First-principles data

At the DFT (r2SCAN) level, trigonal In6PAs5 (space group P3m1, #156) (remark: doubtful: the gap is so narrow that the bands may be inverted) shows a reciprocal of the direction-averaged inverse hole effective mass of 0.051 m_e.

According to TPSS, orthorhombic HfSiO4 (space group Imm2, #44) (same cell size and shape as GeSiO4) (remark: doubtful) has a reciprocal of the direction-averaged inverse hole effective mass of 1.817 m_e.

At the mBJ level, monoclinic GeZr2O6 (space group C2, #5) (under uniaxial strain of +0.5% in the [001] direction) (remark: doubtful) shows a reciprocal of the direction-averaged inverse hole effective mass of 4.707 m_e.

At the optB88-vdW level, chalcopyrite-type ZnGeP2 (+1.5% [001] uniaxial strain, lateral dimensions fixed) shows a reciprocal of the direction-averaged inverse hole effective mass of 0.155 m_e. As measured, unstrained ZnGeP2 (I-42d) has a hole mass of 0.5 m_e (260 to 430 K, transport).